First-principles data

| formula | case | theory | remark | thermochemical threshold energy at 0 K [eV] |
|---|---|---|---|---|
| the gas-phase dissociative electron attachment e⁻ + C6HF5 → C6HF4 (SMILES Fc1[c]cc(F)c(F)c1F) + F⁻ | parent molecule: pentafluorobenzene | ωB97M-V//ωB97X-D3(BJ) | not checked against measurements | 2.04 |
| electron-induced dipolar dissociation of gaseous ZnFCl into Cl⁻ and ZnF⁺ | - | CCSD(T)//ωB97X-D3(BJ) | not checked against measurements | 10.26 |